DFT results

## gas-phase dissociation HNEtMe → NEtMe + H, parent molecule: ethylmethylamine
PBE0-D3(BJ)//ωB97X-D3(BJ) results
remark: not checked against measurements
bond dissociation energy at 0 K: 3.77 eV

## gaseous CHBrI, name: bromoiodomethyl radical
ωB97M-V//ωB97X-D3(BJ) results
remark: not checked against measurements
vertical ionization energy: 8.05 eV
vertical electron affinity: 0.82 eV
adiabatic electron affinity: 1.80 eV
anion vertical detachment energy: 2.77 eV

## otherwise H-passivated (110) surface of Ge, band of the twist of SiH2 bonded to Ge and Si (mixed with the rock of SiH3 bonded to Si; one mode per cell) at the reacting site after the step Si2H6(g) → Si2H5* + H* (at two bonded surface atoms (bare Ge and bare Ge)), 1.4 nm² cell
DFT-PBEsol results
remark: the product may have lower forms
harmonic wavenumber: 657 cm-1

## H/Si(100)-(2×1) (1 ML, one H per dimer atom), O atom (in CO; bonded to C) of reacted CO (inserted into a surface Si-Si bond), coverage 0.85 per nm²
r2SCAN+rVV10 results
remark: other products may be lower
bond length O-C: 1.21 Å
height above the adsorbate-free surface's top heavy atom: 2.3 Å

## Mg/Si co-substituted wurtzite Al0.75Sc0.25N with cation-site fractions of 4.17% Mg and 4.17% Si, stress-free, one quasi-random Al32Sc12Si2Mg2N48 cell
DFT-HSE06 results
longitudinal sound speed along c at open circuit: 9.30 km/s

## a-SiO2 (4.1 OH/nm²), reaction Mo(CO)6 → Mo(CO)5* + CO at a full inhibitor layer of 2,2,6,6-tetramethyl-3,5-heptanedione (enol) (bound by Hthd + OH* → C11H19O2* + H2O; 1.4 per nm²), 1.45 nm² cell
rev-vdW-DF2//r2SCAN+rVV10 results
remark: not checked against measurements; an unconfirmed saddle; one patch of a glass that a learned potential made; the reference layer relaxed to a lower form; the slab has a lower form
transition-state energy (relative to the separated reactants): 1.48 eV
activation barrier (from the adsorbed state): 1.92 eV
shift of the transition-state energy by the inhibitor (inhibited less uninhibited surface, each at its best site): 0.96 eV

## ferroelectric orthorhombic zirconium dioxide, substitutional yttrium on the zirconium site
r2SCAN with HSE06 band edges + a polaron self-interaction correction results
remark: the carriers may be the host's own; a charge may not be stable; less sure for a partly filled d or f shell; the host's gap may be too narrow; the carriers probably lie mostly on the host's atoms; this method missed its lab check
transition level above valence band (+1/0): 0.67 eV
transition level below conduction band (+1/0): 4.83 eV

## gaseous RuO2F2⁻, doublet, anion of: difluorodioxoruthenium
PBE0-D3(BJ)//ωB97X-D3(BJ) results
electronic energy of the quartet relative to the doublet: 0.27 eV

## Zn/Ti co-substituted wurtzite GaN with cation-site fractions of 12.5% Zn and 12.5% Ti, stress-free, one quasi-random Ga36Zn6Ti6N48 cell
DFT-PBEsol results
remark: not checked against measurements
longitudinal sound speed along c at open circuit: 7.45 km/s

## the gas-phase dissociative ionization e⁻ + TeMe(SiH3) → TeMe + SiH3⁺ + 2 e⁻
r2SCAN-D4//ωB97X-D3(BJ) results
remark: not checked against measurements
thermochemical threshold energy at 0 K: 10.81 eV

## amorphous Al2O3 with 7.2 OH per nm², Cl atom (bonded to Ta) of intact adsorbed TaCl5, coverage 0.90 per nm²
HSE06 ΔSCF on r2SCAN+rVV10 geometries results
remark: not checked against measurements; one small patch, and a learned potential made the glass; the surface is metastable, as it has a lower form; a bond of the surface opens
core-level Cl 2p3/2 binding-energy shift (relative to Cl bonded to Ta in gaseous TaCl5, 2.27 Å from its heavy neighbour): -3.53 eV

## the second intermediate in the aqueous cleavage of the Si-O bond of Si(OH)2-O in the ring Si(OH)2O(SiH2O) (a cluster model of strained SiO2) by acid hydrolysis with H3O⁺, 3 further explicit waters, etchant at 1 mol/L, associative path; at this point: adduct
ωB97M-V/SMD//B3LYP-D4 results
Si-O Wiberg bond order (bond to the leaving group): 0.67
intrinsic atomic orbital charge on the central Si: 1.89 e
intrinsic atomic orbital charge on the leaving O: -1.05 e

## anatase TiO2:N,F (1 N and 1 F at O sites, 8-formula-unit cell), lowest arrangement found, stress-free, space group Cmm2, the ideal anatase cell's axes a ≤ b
PBEsol on r2SCAN+rVV10 geometries results
remark: this method missed its lab check
optical permittivity along a: 6.78
optical permittivity along b: 6.86
optical permittivity along c: 6.31

## β-silicon nitride, substitutional hafnium on the silicon site adjacent to substitutional phosphorus on the silicon site, charge -3, C1 symmetry, atom: the defect's P, with 2 N as neighbours
HSE06 at r2SCAN's lattice results
remark: further local modes may be missing
single-atom (Einstein) wavenumber (stiffest axis, with all other atoms held): 422 cm-1

## cubic yttria (space group #206), substitutional silver on the yttrium site, on the 8a site with 6 O neighbours at a mean 2.28 Å, in the growth that favours it most, with chemical potentials relative to the elements of 0 eV for Ag and -8.04 eV for Y
r2SCAN with HSE06 band edges results
remark: an unsure finite-size correction; not checked against measurements
formation energy with Fermi level at valence band top (charge -4): 18.47 eV

## near-interfacial H_i defect in an a-Al2O3/a-InGa3Zn2O8 stack, 4.0 Å into the amorphous InGa3Zn2O8 from interface 1, bonded to 1 O at charge +1, bonded to 1 Ga + 1 Zn at charge -1
DFT-HSE06 results
remark: one site in one model
net spin moment (charge state -1): 0.00 μB
length of the H atom's shortest bond, to Ga (charge state -1): 1.695 Å
intrinsic atomic orbital (IAO) charge of the H atom (charge state -1): -0.33 e

## fluorine interstitial (F_i) in a-In-Ga-Zn-O with In:Ga:Zn = 4:1:1, Fermi level at the conduction band minimum, against ½F2
HISS results
remark: a learned potential made the glass; not checked against measurements
standard deviation over sites of the formation energy (charge -1): 0.27 eV

## m-hafnia, substitutional arsenic on the hafnium site, charge 0, spin 1/2, about C1 symmetry, nucleus: As with 3 O at 1.79 to 1.81 Å, part of the defect and with the most spin
DFT-HSE06 results
remark: this charge is never the stable one; the isotropic part lacks core polarization; in a test radical the isotropic part was over 25% off the all-electron value
principal ⁷⁵As hyperfine value (smallest in size): 4977 MHz
principal ⁷⁵As hyperfine value (middle in size): 4982 MHz
principal ⁷⁵As hyperfine value (largest in size): 5242 MHz

## Al(111) at a terrace loading of 0.9 F/nm², etch step *AlF + *F → AlF2(g) (the Al is an adatom, and takes F from the terrace), 1.10 nm² cell
r2SCAN+rVV10 results
remark: not checked against measurements; the initial surface has a lower form; the open-shell product is less sure
reaction energy (to the separated products): 1.56 eV

## amorphous multicomponent oxide with In, Ga and Zn cations in a mole ratio of 3:1:1, Zn atom (bonded to 4 O; 2.07 Å from the defect) at an O vacancy (charge +2; the missing O was bonded to 2 In, 1 Ga and 1 Zn; nearest metals Zn at 2.1 Å, In at 2.5 Å, In at 2.5 Å, Ga at 2.7 Å and In at 3.5 Å)
DFT-r2SCAN results
remark: not checked against measurements; a learned potential made the glass; includes a lasting rearrangement of the glass; without the cell's charged background, about 0.2 eV higher per unit of positive charge; with the core hole its sign may differ
initial-state Zn 1s binding-energy shift (relative to its element's mean in the defect-free film): -0.17 eV
initial-state Zn 1s binding-energy shift (relative to the same atom without the defect): -0.22 eV

## [Ru(NH3)5(OH)]⁺(aq), octahedral, singlet
ωB97M-V/SMD//B3LYP-D4 with no outer waters results
HOMO energy: -6.770 eV
LUMO energy (may be a diffuse state): 0.725 eV
continuum solvation energy: -316.0 kJ/mol
dipole moment (about the center of mass): 11.28 D

## gas-phase reaction Pt(CH2CHCH2)2 → Pt + CH2CHCH2CH2CHCH2
transition-state theory on ωB97M-V//PBE0-D3(BJ) with Lindemann falloff results
remark: this method missed its lab check on main-group rates; the saddle lies below the separated products; unsure, as CCSD(T) disagrees; spin-orbit coupling is treated only roughly; a ground state's spin is unsure; the products need a change of spin
log10 of an upper bound on the rate constant in s⁻¹ (300 °C, in 100 Pa of N2): -12.6

## HfF4(100), reaction Hf* + F* + CF3COOH(g) → Hf(CF3COO)* + HF(g) at a top Hf atom (originally bonded to 6 F), 1.52 nm² cell
r2SCAN+rVV10 results
remark: not checked against measurements
reaction energy of the ligand's uptake: -0.16 eV

## adsorbed AlCl3 on an isolated S-deficient MoS2 monolayer, one out of every 16 upper-face S atoms being absent, coverage 0.72 per nm², intact
RPBE-D3//r2SCAN+rVV10 results
remark: not checked against measurements; counts from the monomer, though the vapour can be largely dimers
adsorption energy (negative if bound): -0.91 eV

## amorphous Ga2O3 (a-Ga2O3), Ga atom (neighbours O at 1.86, 1.96, 1.97, 2.03, 2.13 and 2.22 Å; nearest metal Ga at 2.93 Å; 3.04 Å from the defect) at interstitial H (charge 0; as H on metal; nearest metals Ga at 1.8 Å, Ga at 2.3 Å, Ga at 2.7 Å, Ga at 3.0 Å and Ga at 3.0 Å)
LAK on r2SCAN geometries results
remark: a learned potential made the glass; this form is never the stable one in HSE06
net s spin on the atom (in its PAW sphere): -0.001 electrons
net p spin on the atom (in its PAW sphere): -0.002 electrons
net d spin on the atom (in its PAW sphere): -0.001 electrons

## reaction 4 RhAl(s) + Rh(acac)3(g) → 2 Al2O3(s) + 5 Rh(s) + 39/4 C(s) + 21/4 CH4(g), acac: acetylacetonate
r2SCAN+rVV10//rev-vdW-DF2 results
remark: this method missed its lab check, putting depositions too far uphill
electronic reaction energy: -16.88 eV
reaction free energy with each gas at 1 bar (200 °C): -18.96 eV
reaction free energy with each gas at 1 bar (300 °C): -19.31 eV
reaction free energy with each gas at 1 bar (400 °C): -19.63 eV

## gaseous Rh(MeCp)(C2H4)2, name: bis(ethylene)(methylcyclopentadienyl)rhodium
binary-encounter-Bethe (BEB) theory on Hartree-Fock orbitals with an ωB97M-V threshold results
remark: not checked against measurements; Hartree-Fock's electronic state may differ from DFT's
total electron-impact ionization cross section at 50 eV: 27.6 Å²
total electron-impact ionization cross section at 70 eV: 29.3 Å²
total electron-impact ionization cross section at 100 eV: 28.6 Å²
total electron-impact ionization cross section at 200 eV: 22.9 Å²
total electron-impact ionization cross section at 500 eV: 13.5 Å²
total electron-impact ionization cross section at 1000 eV: 8.20 Å²

## CoSi (space group P213), C trapped at a vacancy of Co, C next to 2 Co and 4 Si, including the vacancy's formation, C taken from diamond, removed Co referred to the pure element
PBEsol on rescaled r2SCAN geometries results
remark: not checked against measurements
solution energy (without zero-point energy): 5.05 eV

## polar orthorhombic (Pca21) ZrO2 with Gd on 6.25% of the cation sites and Ta on 6.25% of the cation sites, stress-free, one quasi-random Zr28Gd2Ta2O64 cell
DFT (LDA) results
remark: not checked against measurements
Hill bulk modulus: 220 GPa
Hill shear modulus: 106 GPa

## fluorinated silicate glass (SiOF) containing 7 at.% F (Si36F8O68 cell), reaction Si-F + HCl → Si-Cl + HF of one molecule with one Si-F bond, at one 1.58 Å bond picked as typical, with the attacked Si bonded to F at 1.58, O at 1.60, O at 1.60 and O at 1.62 Å, and the leaving F to 1 Si, at the transition state
r2SCAN+rVV10 results
remark: the glass is a bond-switching model
Bader charge of the attacked Si: 3.21 e
Bader charge of the leaving F: -0.79 e
Bader charge of the molecule's Cl: -0.63 e
Bader charge of the transferred H: 0.64 e

## bare Ru(0001), reaction MoO2Cl2 → MoO2Cl* + Cl* at a full inhibitor layer of pyridine (bound by pyridine → pyridine*; 2.5 per nm²), 1.57 nm² cell, gas at 10 Pa
transition-state theory on r2SCAN+rVV10 results
remark: not checked against measurements; a lower path may exist; from a constrained structure, not a true saddle; the inhibitors move aside, over an unknown barrier; the top may be a constrained point on the way into the layer; with estimated vibrations
log10 of the net rate per site in s⁻¹, ignoring competing reactions (250 °C): -3.5
log10 of the net rate per site in s⁻¹, ignoring competing reactions (400 °C): 0.2
log10 of the net rate per site in s⁻¹, ignoring competing reactions (550 °C): 2.5

## amorphous In-Ga-Zn oxide (In:Ga:Zn = 3:2:1), O atom (bonded to 4 In; 3.21 Å from the defect) at interstitial H (charge -1; as H on metal; nearest metals In at 1.9 Å, In at 2.0 Å, Ga at 2.8 Å, Ga at 3.0 Å and In at 3.5 Å)
LAK on r2SCAN geometries results
remark: such values missed their lab check; a learned potential made the glass; the structure isn't a minimum in HSE06; usually not the lowest form at this charge
quadrupole coupling C_Q of ¹⁷O: 2.91 MHz